Simulation summary

Formula; Space group; Case; Functional; Remark; Maximum zone-center phonon frequency (no LO-TO splitting) [cm-1]
BeZnGe₂As₄; No. 121; -; PET-OMat-S (machine-learned potential); without LO-TO splitting; 518
luzonite (Cu₃AsS₄); -; under uniaxial strain of +3% in the [100] direction; PBEsol; without LO-TO splitting; 323
ordered MgS₀.₂Se₀.₈; No. 139; (001) plane strained biaxially by +1.5%, remaining dimensions unchanged; PBEsol; without LO-TO splitting; 318
LaBr₂I; No. 166; -; PET-OMAD-S+D3(BJ) (machine-learned potential); without LO-TO splitting; 170